Within PBE, tetrairon nitride (Pm-3m, cubic) (under uniaxial strain of +1% in the [001] direction) (remark: doubtful) is found to have an elastic strain energy of 0.108 meV per atom and an axial stress under uniaxial loading (tensile positive) of -0.111 GPa.

Hg3STe2 (P3m1) (+1.5% uniaxial strain along [0001]) was studied in PBEsol, where its elastic strain energy equals 1.217 meV per atom and its axial stress under uniaxial loading (tensile positive) equals 0.856 GPa.

MoW2NbSe8 (Pmm2, orthorhombic) (under uniaxial strain of +1% in the [001] direction) was studied in rev-vdW-DF2, where its elastic strain energy equals 1.068 meV per atom and its axial stress under uniaxial loading (tensile positive) equals 1.596 GPa.

La3Si2 (P4/mbm, tetragonal) (ε_biax = -1.5% in the (110) plane) was studied in SevenNet-0 (machine-learned potential), where its elastic strain energy equals 2.560 meV per atom and its average of the two in-plane principal stresses (tension taken as positive) equals -1.004 GPa.

Ga2In2As3Sb (R3m, rhombohedral) (under uniaxial strain of -0.75% in the [0001] direction) was studied in GFN1-xTB (tight binding), where its elastic strain energy equals 0.370 meV per atom and its axial stress under uniaxial loading (tensile positive) equals -0.578 GPa.

In5GaN6 (Pmm2) (+4.5% biaxial strain in the (001) plane, other dimensions held) was studied in GFN1-xTB (tight binding), where its elastic strain energy equals 33.30 meV per atom and its average of the two in-plane principal stresses (tension taken as positive) equals 6.532 GPa.

Within PET-OMAD-S+D3(BJ) (machine-learned potential), GeSc2SeTe3 (Imm2, orthorhombic) (under uniaxial strain of +3% in the [010] direction) is found to have an elastic strain energy of 10.30 meV per atom and an axial stress under uniaxial loading (tensile positive) of 4.071 GPa.

SiO2 (P6222) (-1.5% uniaxial strain along [0001]) was studied in PET-MAD-S 1.6 (machine-learned potential), where its elastic strain energy equals 0.890 meV per atom and its axial stress under uniaxial loading (tensile positive) equals -1.395 GPa.

Within r2SCAN, SnSi4Ge11 (Pm, monoclinic) (ε_biax = +2% in the (010) plane) is found to have an elastic strain energy of 9.274 meV per atom and an average of the two in-plane principal stresses (tension taken as positive) of 3.324 GPa.

Within WC, Mn3Se2 (P4mm, tetragonal) (under +2.25% shear between [100] and [001]) (remark: doubtful) is found to have an elastic strain energy of 0.664 meV per atom and a shear stress τ of 0.583 GPa.

vanadium monoboride (Fm-3m, cubic) (under uniaxial strain of -1.5% in the [110] direction) was studied in PET-OMat-S (machine-learned potential), where its elastic strain energy equals 1.884 meV per atom and its axial stress under uniaxial loading (tensile positive) equals -4.276 GPa.

Within r2SCAN+D3(BJ), In8Te3Se3S2 (Pm, monoclinic) (ε_biax = +1% in the (001) plane) is found to have an elastic strain energy of 1.444 meV per atom and an average of the two in-plane principal stresses (tension taken as positive) of 0.754 GPa.

Within rigid-ion Morse (force field), perovskite magnesium metagermanate (Pnma, orthorhombic) (ε_biax = -0.5% in the (001) plane) is found to have an elastic strain energy of 0.665 meV per atom and an average of the two in-plane principal stresses (tension taken as positive) of -2.291 GPa.

SnTiMg4O8 (F-43m, cubic) (under +3% shear between [110] and [001]) was studied in r2SCAN, where its elastic strain energy equals 3.156 meV per atom and its shear stress τ equals 3.101 GPa.

W2SSe3 (P3m1, trigonal) (ε = -1.5% along [1-100], all other strain components zero) was studied in GFN1-xTB (tight binding), where its elastic strain energy equals 2.512 meV per atom and its axial stress under uniaxial loading (tensile positive) equals -2.991 GPa.

PdCo5 (R32, rhombohedral) (ε = -3% along [1-100], all other strain components zero) was studied in EAM (force field), where its elastic strain energy equals 9.472 meV per atom and its axial stress under uniaxial loading (tensile positive) equals -8.951 GPa.

SnPbSeTe (P4/mmm, tetragonal) (ε_biax = -3% in the (001) plane) was studied in PBE, where its elastic strain energy equals 24.23 meV per atom and its average of the two in-plane principal stresses (tension taken as positive) equals -4.334 GPa.

AlGa7P8 (P-4m2, tetragonal) (ε_biax = +2.4% in the (001) plane) was studied in GFN1-xTB (tight binding), where its elastic strain energy equals 7.940 meV per atom and its average of the two in-plane principal stresses (tension taken as positive) equals 2.317 GPa.

zinc-blende InP (F-43m) (-3% biaxial strain in the (001) plane) was studied in SevenNet-0 (machine-learned potential), where its elastic strain energy equals 14.97 meV per atom and its average of the two in-plane principal stresses (tension taken as positive) equals -3.022 GPa.

FeW (Cmmm, orthorhombic) (ε_biax = -3.6% in the (001) plane) was studied in EAM (force field), where its elastic strain energy equals 62.50 meV per atom and its average of the two in-plane principal stresses (tension taken as positive) equals -20.98 GPa.

Within LDA, Mg3SeTe2 (Imm2) (-1.5% uniaxial strain along [100]) is found to have an elastic strain energy of 0.947 meV per atom and an axial stress under uniaxial loading (tensile positive) of -0.642 GPa.

Si4C3Ge (Cm, monoclinic) (under +1.2% shear between [100] and [010]) was studied in PET-OMat-S (machine-learned potential), where its elastic strain energy equals 0.617 meV per atom and its shear stress τ equals 1.233 GPa.

Within PBEsol, VTa3O10 (Amm2, orthorhombic) (+1.6% biaxial strain parallel to (001), zero out-of-plane strain) is found to have an elastic strain energy of 5.097 meV per atom and an average of the two in-plane principal stresses (tension taken as positive) of 3.055 GPa.

BiSbSeTe2 (C2/m, monoclinic) (ε_biax = +1.5% in the (100) plane) was studied in PBE+D3, where its elastic strain energy equals 3.417 meV per atom and its average of the two in-plane principal stresses (tension taken as positive) equals 1.076 GPa.

Within PET-MAD-S 1.6 (machine-learned potential), zinc-blende HgSe (F-43m) (+2.4% biaxial strain in the (111) plane) is found to have an elastic strain energy of 8.421 meV per atom and an average of the two in-plane principal stresses (tension taken as positive) of 1.877 GPa.

Within CHGNet 0.3.0+D3(BJ) (machine-learned potential), BiSbTe3 (R3m, rhombohedral) (ε_biax = -1.5% in the (0001) plane) is found to have an elastic strain energy of 0.777 meV per atom and an average of the two in-plane principal stresses (tension taken as positive) of -0.243 GPa.

rhombohedral BTO (ε_biax = +1.5% in the (0001) plane) was studied in PBE, where its elastic strain energy equals 4.601 meV per atom and its average of the two in-plane principal stresses (tension taken as positive) equals 3.781 GPa.

copper germanide (P-6m2, hexagonal) (ε_biax = -0.75% in the (0001) plane) was studied in PBE (remark: doubtful), where its elastic strain energy equals 0.931 meV per atom.

Na5Cl4Br (R-3m) (-2.25% biaxial strain in the (0001) plane) was studied in PET-OMat-S (machine-learned potential), where its elastic strain energy equals 3.258 meV per atom and its average of the two in-plane principal stresses (tension taken as positive) equals -1.013 GPa.

LiInO2 (I41/amd) (+2.4% biaxial strain in the (001) plane) was studied in PET-OMat-S (machine-learned potential), where its elastic strain energy equals 8.017 meV per atom and its average of the two in-plane principal stresses (tension taken as positive) equals 4.335 GPa.

Cd5SeTe4 (I-4, tetragonal) (under uniaxial strain of +3% in the [110] direction) was studied in bond-order (force field), where its elastic strain energy equals 3.810 meV per atom and its axial stress under uniaxial loading (tensile positive) equals 1.247 GPa.

SnPb4Te5 (C2/m, monoclinic) (+1% biaxial strain parallel to (100), zero out-of-plane strain) was studied in MACE-MPA-0 (machine-learned potential), where its elastic strain energy equals 1.898 meV per atom and its average of the two in-plane principal stresses (tension taken as positive) equals 0.855 GPa.